FeNiS4 (#10), (110) slab, film 8.1 angstroms in thickness; optB88-vdW (remark: doubtful); mean density of states in a window of roughly ±0.2 eV centred on EF: 0.548 states/eV per atom